Y2ZrN2 in No. 166 was studied in rVV10, where its lowest optical-branch frequency at the BZ center (negative for an imaginary mode) equals 102.3 cm-1.
Within DFT-LDA, 1T-VS2 in P-3m1 is found to have a near-Fermi-level density of states (DOS, window half-width ≈ 0.2 eV) of 0.652 states/eV per atom, a mean Fermi velocity ⟨vF⟩ of 3.583 10⁵ m/s and a maximum local spin moment of 0.000 μB.
chalcopyrite ZnSnP2 (-3% strain applied along the [110] axis) was studied in HSE06 hybrid DFT, where its computed lowest direct bandgap equals 1.556 eV. As measured, unstrained ZnSnP2 (I-42d) has a band gap of 1.66 eV (298 K, direct).
Within r2SCAN meta-GGA, CdAlPS in No. 160 is found to have a CBM effective mass of 0.20 m_e.